First-principles data

Ca2FeTaO6 (P4/mmm, No. 123)
functional: DFT (PBE)
maximum site-projected spin moment: 3.054 μB

In3SbP2 (I-4m2), -0.5% biaxial strain in the (110) plane
functional: DFT (PBE)
out-of-plane strain normal to (110): 0.568 %

CaB2PtO6 (R-3), +1.5% biaxial strain in the (10-10) plane
functional: DFT (PBEsol)
remark: doubtful
mh* (harmonic average over directions): 2.340 m₀

ordered Ni3Ge0.5Si0.5 (P4/mmm, No. 123), ε_biax = +2% in the (001) plane
functional: DFT (PBE)
calculated VBM–CBM gap: 0.0 eV

GaCdInO4 (R3m), at 7.5 GPa
functional: SevenNet-l3i5 (machine-learned potential)
average volume per atom: 13 Å3/atom

Ni3Cu3Sn2 (Pmm2, No. 25)
functional: DFT (PBEsol)
remark: doubtful: it includes the strain energy of another functional's geometry
ΔHf: -0.1 eV/atom

ordered Hf0.5Zr0.5Se2 (P-3m1, No. 164), under +2.4% shear between [1-100] and [11-20]
functional: PET-OMAD-S+D3(BJ) (machine-learned potential)
total energy per atom referenced to zero strain: 1.644 meV atom⁻¹
shearing stress (τ): 1.002 GPa

MoSb (P63/mmc, No. 194)
functional: revTPSS
average volume per atom: 21 Å3/atom

CoTaN2 (P-6m2, No. 187)
functional: PET-OMat-S (machine-learned potential)
softest optical mode frequency at q = 0 (negative if unstable): -35.08 1/cm

ordered Al0.5In0.5As (P-3m1, No. 164)
functional: DFT (r2SCAN)
density of states N(E) averaged over approximately EF ± 0.2 eV: 0.443 states/eV per atom

Ag4Bi (Ccce)
functional: DFT (PBEsol)
calculated VBM–CBM gap: 0.0 eV

GaAl5N6 (R3)
functional: DFT (PBE)
mh* (harmonic average over directions): 0.643 m₀
shear modulus (VRH average): 118.2 GPa
modulus of elasticity (Hill average): 293.8 GPa
single-crystal elastic constant C11: 365.4 GPa
single-crystal elastic constant C12: 124.9 GPa

gallium antimonate (P3121, No. 152)
functional: DFT (PBE)
softest optical mode frequency at q = 0 (negative if unstable): 26.88 1/cm
average ε∞: 3.451
orientationally averaged refractive index in the long-wavelength limit: 1.858
optical birefringence (extraordinary minus ordinary): 0.038

ScIn2AlN4 (P3m1, No. 156)
functional: PET-MAD-S 1.6 (machine-learned potential)
single-crystal elastic constant C44: 54.74 GPa
polycrystalline Poisson's ratio ν (Hill average): 0.324
longitudinal sound velocity vl (polycrystalline): 6.613 km s⁻¹
transverse acoustic velocity vT in polycrystalline form: 3.375 km s⁻¹
elastic Debye temperature θD: 467.4 K

V4P2O (P-6m2)
functional: DFT (PBEsol)
ΔHf: -0.9 eV/atom

HfNbN2 (P-6, No. 174)
functional: PET-OMat-S (machine-learned potential)
bulk modulus K: 254 GPa